{"compound": "WVS3Te", "space_group": "P3m1", "system": "point defect As(S) (site 5 of 6), 1 out of 18", "method": "DFT (PBEsol)", "density of states within about 0.4 eV of the Fermi energy [states/eV per atom]": 0.368, "spin polarisation of the electronic states near the Fermi level [%]": -11.96, "total spin moment per cell [Bohr magnetons]": 2.365, "maximum local spin moment [Bohr magnetons]": 0.863}
{"compound": "MgScCo4B4", "space_group": "P4/mmm", "system": "point defect V(B)^0 (site 1 of 2), 40 atoms/cell", "method": "hybrid DFT (HSE06)", "density of states within about 0.4 eV of the Fermi energy [states/eV per atom]": 0.236}
{"compound": "ordered Hf2Ta0.5Nb0.5Se3Te3", "space_group": "P1", "method": "HISS", "density of states within about 0.4 eV of the Fermi energy [states/eV per atom]": 0.300}
{"compound": "LaMnAl11", "space_group": "P-1", "method": "v2-sregTM", "density of states within about 0.4 eV of the Fermi energy [states/eV per atom]": 0.471}
{"compound": "ScCu5Ga6Si", "space_group": "P1", "system": "large pair separation", "method": "vdW-DF3-opt1", "density of states within about 0.4 eV of the Fermi energy [states/eV per atom]": 0.279}
{"compound": "Ta4Mo5", "space_group": "I4/mmm", "method": "DFT (PBEsol)", "density of states within about 0.4 eV of the Fermi energy [states/eV per atom]": 0.670}
{"compound": "BaAuIn2Si", "space_group": "I4mm", "system": "point defect V(Si)^0, 25 atoms/cell", "method": "DFT (r2SCAN)", "density of states within about 0.4 eV of the Fermi energy [states/eV per atom]": 0.396}
{"compound": "Ca2CoPt3Si4", "space_group": "P-4m2", "method": "BEEF-vdW", "density of states within about 0.4 eV of the Fermi energy [states/eV per atom]": 0.466, "spin polarisation of the electronic states near the Fermi level [%]": 3.55, "maximum local spin moment [Bohr magnetons]": 0.651}
{"compound": "La2Pt3NiGa4", "space_group": "P-4m2", "system": "point defect Ni(Pt)^0 (4-fold site), 30 atoms/cell", "method": "DFT (r2SCAN)", "density of states within about 0.4 eV of the Fermi energy [states/eV per atom]": 0.663}
{"compound": "Mn2CoGe", "space_group": "P4/mmm", "system": "point defect N(i)^0, 32 atoms/cell", "method": "DFT (PBEsol)", "density of states within about 0.4 eV of the Fermi energy [states/eV per atom]": 0.874, "spin polarisation of the electronic states near the Fermi level [%]": -12.65, "total spin moment per cell [Bohr magnetons]": 36.46, "maximum local spin moment [Bohr magnetons]": 2.198}
{"compound": "TaRh", "space_group": "P21/m", "method": "DFT (PBEsol)", "density of states within about 0.4 eV of the Fermi energy [states/eV per atom]": 0.740}
{"compound": "Sr2PdCu4Sb3", "space_group": "C222", "system": "point defect Ga(Sb) (4-fold site), 1 out of 9", "method": "hybrid DFT (HSE06)", "density of states within about 0.4 eV of the Fermi energy [states/eV per atom]": 0.228}
{"compound": "MgHfAl2", "space_group": "P4/mmm", "method": "mBEEF", "density of states within about 0.4 eV of the Fermi energy [states/eV per atom]": 0.322}
{"compound": "Ti2Ru3Ga", "space_group": "P4/mmm", "system": "point defect V(Ga)^0, 24 atoms/cell", "method": "hybrid DFT (HSE06)", "density of states within about 0.4 eV of the Fermi energy [states/eV per atom]": 0.397}
{"compound": "ZrPd2Sb", "space_group": "P63/mmc", "system": "point defect As(Sb), 1 out of 8", "method": "DFT (r2SCAN)", "density of states within about 0.4 eV of the Fermi energy [states/eV per atom]": 0.518}
{"compound": "Ta2Pd", "space_group": "P4/nmm", "system": "point defect V(Ta)^0 (next to 1 Pd and 13 Ta), 24 atoms/cell", "method": "DFT (PBEsol)", "density of states within about 0.4 eV of the Fermi energy [states/eV per atom]": 0.788}
{"compound": "TiRh3", "space_group": "Pm-3m", "system": "point defect Bi(Ti), 1 out of 8", "method": "hybrid DFT (HSE06)", "density of states within about 0.4 eV of the Fermi energy [states/eV per atom]": 0.549}
{"compound": "NbMo11Al4", "space_group": "Amm2", "method": "r2SCAN+rVV10", "density of states within about 0.4 eV of the Fermi energy [states/eV per atom]": 0.391}
{"compound": "MgWPd6", "space_group": "P4/mmm", "method": "AM05", "density of states within about 0.4 eV of the Fermi energy [states/eV per atom]": 0.467}
{"compound": "Zr4CoPd", "space_group": "P4/mcc", "method": "r2SCAN+rVV10", "density of states within about 0.4 eV of the Fermi energy [states/eV per atom]": 1.045}
{"compound": "MnCoPd6", "space_group": "P4/mmm", "system": "neutral Pd vacancy (next to 4 Mn and 8 Pd), 32-atom cell", "method": "DFT (r2SCAN)", "density of states within about 0.4 eV of the Fermi energy [states/eV per atom]": 0.774, "spin polarisation of the electronic states near the Fermi level [%]": -31.81, "total spin moment per cell [Bohr magnetons]": 32, "maximum local spin moment [Bohr magnetons]": 4.267}
{"compound": "Mn2Fe9Co5", "space_group": "P4/mmm", "system": "point defect V(Co)^0 (site 3 of 3), 32 atoms/cell", "method": "DFT (r2SCAN)", "density of states within about 0.4 eV of the Fermi energy [states/eV per atom]": 0.500, "spin polarisation of the electronic states near the Fermi level [%]": -42.91, "total spin moment per cell [Bohr magnetons]": 79.14, "maximum local spin moment [Bohr magnetons]": 3.454}
{"compound": "Ba2PdSn3", "space_group": "Fmmm", "method": "DFT (PBEsol)", "density of states within about 0.4 eV of the Fermi energy [states/eV per atom]": 0.558}
{"compound": "Ni2ZnAl2", "space_group": "P-3m1", "method": "AM05", "density of states within about 0.4 eV of the Fermi energy [states/eV per atom]": 0.430}